Simulation summary

Q: What does r2SCAN+rVV10 give for an Hf2=O• dangling bond near the a-HfO2/1L MoS2 interface (distance from interface 2 into the amorphous HfO2: 1.4 Å) (remark: one site in one model; shallow levels aren't counted)?
A: The stable charge with the Fermi level at the VBM of monolayer MoS2 is 0.00 e and the stable charge with the Fermi level at the CBM of monolayer MoS2 is -1 e.

Task: estimate the HISS result for interstitial hydrogen near the interface between amorphous SiO2 and monolayer MoS2 (site 0.4 Å deep in the MoS2 monolayer from interface 1, bound to 1 O (charge +1) or to 1 S (charge -1)) (remark: one site in one model; shallow levels aren't counted; its depth differs with its charge).
Answer: stable charge with the Fermi level at the VBM of monolayer MoS2 1 e and stable charge with the Fermi level at the CBM of monolayer MoS2 -1 e